Calculated properties

With r2SCAN+rVV10, we obtain for a surface Ru atom (bonded to H and 9 Ru; 1.2 Å below the adsorbate-free surface's top heavy atom) beside intact adsorbed trimethyl(pyrrolidino)silane on (2×2)-O_hcp/Ru(0001) at θ_O = 0.25 (adsorption density 0.99 nm⁻²) a r(Ru-H) of 1.94 angstrom, a min. Ru-Ru bond distance of 2.57 angstrom and a longest Ru–Ru bond of 2.72 angstrom.
With r2SCAN+rVV10, we obtain for a surface Ru atom (bonded to H, 6 Al and 4 Ru, and to C of the adsorbate; 0.1 Å above the adsorbate-free surface's top heavy atom; one of 2 alike) beside intact adsorbed MgCp2 on bare RuAl (110) substrate (adsorption density 1.00 nm⁻²) (remark: partly dissociated, with a bond stretched by over 18%; at best metastable, as a reacted form is lower) a r(Ru-H) of 1.87 angstrom, a shortest Ru–Al bond length of 2.56 angstrom, a maximum bond distance r_max(Ru–Al) of 2.67 angstrom, a min. Ru-Ru bond distance of 2.75 angstrom, a longest Ru–Ru bond of 3.22 angstrom and a Ru–C bond length to the adsorbate of 2.44 angstrom.